[GGA-PBEsol] Tl [P63/mmc]: density of states within about 0.4 eV of the Fermi level = 0.432 states/eV per atom
[LDA] ZrZnP [P31m], S substituting for P (next to 3 Zn and 6 Zr), 1 in 9: density of states within about 0.4 eV of the Fermi level = 0.584 states/eV per atom
[GGA-PBEsol] nickeline (NiAs), neutral V_Ni, 32 atoms per supercell: density of states within about 0.4 eV of the Fermi level = 0.561 states/eV per atom
[WC] FePtNi4 [P3m1]: density of states within about 0.4 eV of the Fermi level = 1.269 states/eV per atom, spin polarisation near the Fermi level = -61.95 %, largest spin moment on one atom = 2.576 μB
[GGA-PBEsol] In3P2As [I4/mmm]: density of states within about 0.4 eV of the Fermi level = 0.481 states/eV per atom
[r²SCAN] Au [Fm-3m]: density of states within about 0.4 eV of the Fermi level = 0.296 states/eV per atom
[PW91] IrPtSi2 [P21/m], neutral Si_Ir, 32 atoms per supercell: density of states within about 0.4 eV of the Fermi level = 0.183 states/eV per atom
[GGA-PBE] Hf3Ta2C5 [Immm]: density of states within about 0.4 eV of the Fermi level = 0.240 states/eV per atom
[LDA (VWN)] ZrTaTe4 [P-3m1]: density of states within about 0.4 eV of the Fermi level = 0.513 states/eV per atom
[GGA-PBEsol] YNbSe4 [P-6m2] (remark: doubtful): density of states within about 0.4 eV of the Fermi level = 0.836 states/eV per atom
[r²SCAN] TiTaC2 [R-3m], Cl_C, sublattice concentration 1/14: density of states within about 0.4 eV of the Fermi level = 0.274 states/eV per atom
[GGA-PBE] VSiC2 [P3m1], P_C (next to 1 Si and 3 V), dopant: P, 25%: density of states within about 0.4 eV of the Fermi level = 0.610 states/eV per atom, spin polarisation near the Fermi level = 9.80 %, net spin moment of the cell = 0.869 μB, largest spin moment on one atom = 0.459 μB